{"formula": "B2 CoFe", "sg": "Pm-3m", "case": "(111) biaxial strain, ε = -3%", "xc": "DFT (PBEsol)", "density of states within about 0.2 eV of the Fermi energy [states/eV per atom]": 0.814, "average vF [10⁵ m/s]": 3.552, "spin polarization near the Fermi level [%]": -62.56, "highest spin magnetic moment among all atomic sites [Bohr magnetons]": 2.714, "strain energy per atom [meV atom⁻¹]": 32.10, "average in-plane normal stress (+ tensile, − compressive) [GPa]": -15.79, "measured": "unstrained CoFe (Pm-3m): ordered moment = 2.9 μB (for Fe)"}
{"formula": "CdBe4Te5", "sg": "I-4m2", "xc": "DFT (PBEsol)", "directionally averaged hole effective mass (harmonic mean) [m_0]": 0.313, "G_VRH [GPa]": 31.53, "VRH Young's modulus [GPa]": 79.60, "elastic stiffness constant C11 [GPa]": 102.9, "elastic stiffness constant C12 [GPa]": 21.32}
{"formula": "LaInSe2", "sg": "Amm2", "xc": "DFT (PBEsol)", "bulk elastic modulus [GPa]": 64}
{"formula": "ordered Ga0.5Al0.5P0.75Sb0.25", "sg": "C2", "case": "with the lattice vectors of Ga2Al2As3Sb", "xc": "DFT (r2SCAN)", "average nearest-neighbor distance [angstrom]": 2.472, "average distance from the P site to its 4 nearest neighbors [angstrom]": 2.461}
{"formula": "ordered CdS0.4Se0.4Te0.2", "sg": "R3m", "xc": "DFT (r2SCAN)", "mass density [g/cm³]": 6.627, "average nearest-neighbor distance [angstrom]": 2.805, "lattice parameter along the a axis [angstrom]": 3.999, "d_avg (Cd site to first-shell neighbours) [angstrom]": 2.820}
{"formula": "NbVN2", "sg": "Pmc21", "xc": "DFT (LDA)", "density of states within about 0.2 eV of the Fermi energy [states/eV per atom]": 0.176}
{"formula": "Li2GeTe3", "sg": "Imm2", "xc": "hybrid DFT (HSE06)", "average electron effective mass [m_0]": 0.28}
{"formula": "Ba2SSe", "sg": "R-3m", "case": "on the lattice of Pb2SSe", "xc": "optB88-vdW", "calculated band gap [eV]": 1.82}
{"formula": "L12 FePt3", "sg": "Pm-3m", "case": "(001) biaxial strain, ε = -0.8%", "xc": "MEAM (force field)", "remark": "not the ground state", "strain energy per atom [meV atom⁻¹]": 1.383, "average in-plane normal stress (+ tensile, − compressive) [GPa]": -1.998}
{"formula": "ordered Mg0.25Zn0.75S0.25Te0.75", "sg": "Amm2", "xc": "optPBE-vdW", "bulk elastic modulus [GPa]": 42}
{"formula": "Mo2Co3Cu", "sg": "R-3m", "xc": "HSEsol", "remark": "doubtful: the cells may be in different spin or electronic states, so their differences needn't come from the stated change", "average volume per atom [Å³/atom]": 12.3}
{"formula": "GeSc2Te4", "sg": "R-3m", "xc": "rVV10", "average volume per atom [Å³/atom]": 30.1}
{"formula": "TiNbCoSi2", "sg": "I-4m2", "case": "pressurized to 7.5 GPa", "xc": "SevenNet-0 (machine-learned potential)", "frequency of the lowest Γ-point optical mode (negative values denote imaginary frequencies) [1/cm]": 41.70}
{"formula": "TaW3Nb2", "sg": "Cmm2", "xc": "hybrid DFT (HSE06)", "calculated band gap [eV]": 0.00}
{"formula": "VMnCd", "sg": "I4mm", "xc": "hybrid DFT (HSE06)", "average volume per atom [Å³/atom]": 14.5}
{"formula": "NaInRuH6", "sg": "P312", "xc": "DFT (PBEsol)", "elastic Debye temperature θD [K]": 300.4}
{"formula": "YSi2", "sg": "P6/mmm", "case": "+2.4% shear deformation between [0001] and [1-100]", "xc": "TPSS", "calculated band gap [eV]": 0.00, "measured": "unstrained YSi2 (phase not stated): band gap = 0 eV (metallic, no gap)"}
{"formula": "Ba3CoO6", "sg": "C2/m", "xc": "PBEsol+SOC", "density of states within about 0.2 eV of the Fermi energy [states/eV per atom]": 0.679, "highest spin magnetic moment among all atomic sites [Bohr magnetons]": 1.507, "maximum on-site orbital magnetic moment (absolute value) [Bohr magnetons]": 0.033}
{"formula": "Ba2LuO3Br", "sg": "P4/nmm", "xc": "GAM", "remark": "doubtful", "directionally averaged hole effective mass (harmonic mean) [m_0]": 1.375}
{"formula": "Rh3Ge2", "sg": "P-3m1", "xc": "GAM", "calculated band gap [eV]": 0.00}
{"formula": "ZrAgGa2", "sg": "P4/mmm", "xc": "vdW-DF3-opt1", "density of states within about 0.2 eV of the Fermi energy [states/eV per atom]": 0.362, "average vF [10⁵ m/s]": 6.228}
{"formula": "TiRuNiAl", "sg": "F-43m", "xc": "hybrid DFT (HSE06)", "frequency of the lowest Γ-point optical mode (negative values denote imaginary frequencies) [1/cm]": 200.5}
{"formula": "Ga2Se2S", "sg": "Cm", "xc": "DFT (PBEsol)", "calculated band gap [eV]": 0.64}
{"formula": "GeC", "sg": "R3m", "xc": "DFT (r2SCAN)", "lattice parameter along the a axis [angstrom]": 3.227, "lattice constant c [angstrom]": 63.37, "mass density [g/cm³]": 5.902, "average nearest-neighbor distance [angstrom]": 1.977, "smallest separation between any germanium atom and another atom [angstrom]": 1.976}